DFT results

Pd8SnAs2 (space group C2/m) was studied in r²SCAN, where its arsenic 4s occupation number per atom equals 1.6, its E_F-referenced center of mass of the occupied As 4s partial DOS equals -12.15 eV, its arsenic 4p occupation number per atom equals 3.4 and its E_F-referenced center of mass of the occupied As 4p partial DOS equals -4.98 eV. Within r²SCAN+U, Ti2VO6 (space group Pnnm) is found to have a titanium 3d occupation number per atom of 1.9, an occupied Ti 3d band center relative to the valence band maximum of -4.49 eV, a vanadium 3d occupation number per atom of 2.9, an occupied V 3d band center relative to the valence band maximum of -3.69 eV, an oxygen 2p occupation number per atom of 4.9 and an occupied O 2p band center relative to the valence band maximum of -3.74 eV. Within r²SCAN+rVV10, NaTl2PaTe4 (space group P2/m) is found to have a thallium 6s occupation number per atom of 1.9, an occupied Tl 6s band center relative to the valence band maximum of -4.88 eV, a thallium 6p occupation number per atom of 1.1, a protactinium 6d occupation number per atom of 2.9, a protactinium 5f occupation number per atom of 1.7 and an occupied Pa 5f band center relative to the valence band maximum of -1.23 eV. Within r²SCAN+U, La2CrO5 (space group Pnma) is found to have a lanthanum 5d occupation number per atom of 1.1, an occupied La 5d band center relative to the valence band maximum of -3.30 eV, a lanthanum 4f occupation number per atom of 0.2, an occupied La 4f band center relative to the valence band maximum of -2.25 eV, a chromium 3d occupation number per atom of 4.0 and an occupied Cr 3d band center relative to the valence band maximum of -3.27 eV. Ca4Ag2ZnIn (space group R-3m) was studied in r²SCAN, where its indium 5p occupation number per atom equals 3.5 and its E_F-referenced center of mass of the occupied In 5p partial DOS equals -1.20 eV. In3BiTe (space group P21/m) was studied in r²SCAN+rVV10, where its indium 5s occupation number per atom equals 1.5, its E_F-referenced center of mass of the occupied In 5s partial DOS equals -4.46 eV, its indium 5p occupation number per atom equals 1.5, its bismuth 6s occupation number per atom equals 1.7, its E_F-referenced center of mass of the occupied Bi 6s partial DOS equals -10.69 eV and its bismuth 6p occupation number per atom equals 3.2. Li3TiF8 (space group Cmcm) was studied in r²SCAN, where its titanium 3d occupation number per atom equals 1.7, its occupied Ti 3d band center relative to the valence band maximum equals -2.73 eV, its fluorine 2p occupation number per atom equals 5.6 and its occupied F 2p band center relative to the valence band maximum equals -1.46 eV. Within r²SCAN, SmPd2Al3 (space group P6/mmm) is found to have a samarium 5d occupation number per atom of 2.1, an E_F-referenced center of mass of the occupied Sm 5d partial DOS of -2.16 eV, a palladium 4d occupation number per atom of 9.3, an E_F-referenced center of mass of the occupied Pd 4d partial DOS of -3.68 eV, an aluminum 3p occupation number per atom of 2.3 and an E_F-referenced center of mass of the occupied Al 3p partial DOS of -3.21 eV. Ca3LaMn4O12 (space group Pm) was studied in r²SCAN+U, where its lanthanum 5d occupation number per atom equals 1.2, its E_F-referenced center of mass of the occupied La 5d partial DOS equals -3.92 eV, its lanthanum 4f occupation number per atom equals 0.2, its E_F-referenced center of mass of the occupied La 4f partial DOS equals -2.86 eV, its manganese 3d occupation number per atom equals 4.8 and its E_F-referenced center of mass of the occupied Mn 3d partial DOS equals -4.74 eV. C16H16N2O4S (space group P21) was studied in r²SCAN+rVV10, where its nitrogen 2p occupation number per atom equals 2.6, its occupied N 2p band center relative to the valence band maximum equals -4.89 eV, its sulfur 3p occupation number per atom equals 1.5 and its occupied S 3p band center relative to the valence band maximum equals -6.77 eV. Within r²SCAN+rVV10, K2PdSb2 (space group Cmcm) is found to have a potassium 3p occupation number per atom of 6.0, an occupied K 3p band center relative to the valence band maximum of -14.61 eV, a palladium 4d occupation number per atom of 9.4, an occupied Pd 4d band center relative to the valence band maximum of -2.32 eV, an antimony 5s occupation number per atom of 1.7 and an occupied Sb 5s band center relative to the valence band maximum of -8.74 eV. Ag2CdSnBr6 (space group R3) was studied in r²SCAN+rVV10, where its tin 5p occupation number per atom equals 1.4, its bromine 4p occupation number per atom equals 5.5 and its occupied Br 4p band center relative to the valence band maximum equals -2.68 eV. Ti4SnC2Sb (space group P-6m2) was studied in r²SCAN, where its titanium 3d occupation number per atom equals 2.9, its E_F-referenced center of mass of the occupied Ti 3d partial DOS equals -2.64 eV, its tin 5s occupation number per atom equals 1.5, its E_F-referenced center of mass of the occupied Sn 5s partial DOS equals -7.77 eV, its tin 5p occupation number per atom equals 2.9 and its E_F-referenced center of mass of the occupied Sn 5p partial DOS equals -3.48 eV. Within r²SCAN, CaP (calcium monophosphide) (space group P-6m2) is found to have a phosphorus 3p occupation number per atom of 4.5 and an occupied P 3p band center relative to the valence band maximum of -2.41 eV. Sc2PdGa (space group Fm-3m) was studied in r²SCAN, where its scandium 3d occupation number per atom equals 1.8, its E_F-referenced center of mass of the occupied Sc 3d partial DOS equals -2.12 eV, its palladium 4d occupation number per atom equals 9.2, its E_F-referenced center of mass of the occupied Pd 4d partial DOS equals -3.53 eV, its gallium 4s occupation number per atom equals 1.3 and its E_F-referenced center of mass of the occupied Ga 4s partial DOS equals -6.58 eV. La6Ir3Ge (space group P21/m) was studied in r²SCAN, where its germanium 4s occupation number per atom equals 1.4, its E_F-referenced center of mass of the occupied Ge 4s partial DOS equals -7.72 eV, its germanium 4p occupation number per atom equals 3.0 and its E_F-referenced center of mass of the occupied Ge 4p partial DOS equals -1.42 eV.